formula & space group & theory & result \\
\hline
tetragonal CoRuGa$_2$ & #123 & r²SCAN & average atomic basin volume of cobalt from Bader analysis 12.2 Å³; average atomic basin volume of ruthenium from Bader analysis 16.2 Å³; average atomic basin volume of gallium from Bader analysis 11.2 Å³ \\
orthorhombic Rb$_2$NbPdS$_4$ & #70 & r²SCAN+rVV10 shifted to the HSE06 gap & computed absorption onset energy minus bandgap 0.19 eV; direct absorption onset at α = 10 μm⁻¹ 1.32 eV; η$_{max}$ of an ideal 0.5 μm thick solar cell (direct transitions only) 25.8 % \\
monoclinic Sc$_2$Pt$_2$Ga$_3$Sn & #8 & r²SCAN & modulus of rigidity 56.2 GPa; E 147 GPa; Poisson's coefficient ν 0.31; density 9.43 g/cm3; B 124 GPa; elastic anisotropy (universal index) 0.83 \\
tetragonal KInTe$_2$ & #140 & r²SCAN+rVV10 & energy offset between the first and second valence bands 0.09 eV \\